At the r2SCAN level, TiNb<sub>3</sub>CN<sub>3</sub> (space group #156) shows a formation energy of -1.2 eV/atom. At the PBEsol level, Mn<sub>5</sub>CoZn<sub>4</sub> (space group #123) shows a formation energy of 0.1 eV/atom. At the HSE06 level, PbSn<sub>2</sub>HgSe<sub>4</sub> (space group #65) (remark: doubtful: it includes the strain energy of another functional's geometry) shows a formation energy of -0.4 eV/atom. According to SCAN, Sr<sub>2</sub>HfSbO<sub>6</sub> (space group #14) (remark: doubtful: it includes the strain energy of another functional's geometry) has a formation energy of -2.9 eV/atom. At the mBEEF level, Pd<sub>9</sub>Pb<sub>2</sub>Ge (space group #164) (remark: doubtful: it includes the strain energy of another functional's geometry) shows a formation energy of -0.3 eV/atom. According to r2SCAN, Ca<sub>3</sub>IrO<sub>6</sub> (space group #225) (remark: doubtful: the run may have ended in a false, metastable or unconverged electronic or spin state) has a formation energy of -2.1 eV/atom. At the r2SCAN level, Ni<sub>8</sub>Al<sub>2</sub>P (space group #71) shows a formation energy of -0.4 eV/atom. According to LDA, Ba<sub>2</sub>PtCu (space group #11) has a formation energy of -0.4 eV/atom. At the SevenNet-l3i5 (machine-learned potential) level, Mg<sub>6</sub>SiGe<sub>3</sub> (space group #8) shows a formation energy of -0.1 eV/atom. According to r2SCAN, MgBi2N (space group P63/mmc) has a formation energy of 0.6 eV/atom. At the HSE06 level, La<sub>2</sub>Ni<sub>4</sub>P<sub>3</sub> (space group #119) shows a formation energy of -1.1 eV/atom. According to r2SCAN, SnSi8C (space group R3m) has a formation energy of 0.3 eV/atom.